| formula | symmetry | system | method | remark | smallest-magnitude principal value of the ⁶⁹Ga hyperfine tensor [MHz] | ⁶⁹Ga principal hyperfine coupling constant (second largest in magnitude) [MHz] | largest-magnitude principal value of the ⁶⁹Ga hyperfine tensor [MHz] |
|---|---|---|---|---|---|---|---|
| wurtzite GaN | P6_3mc | Li replacing Ga next to Mn replacing Ga, charge 0, spin 1, about Cs symmetry, nucleus: Ga with 4 N at 1.93 to 2.02 Å, 3.19 Å from the atom with the most spin | DFT-HSE06 | the isotropic part lacks core polarization | 22.9 | 22.9 | 26.7 |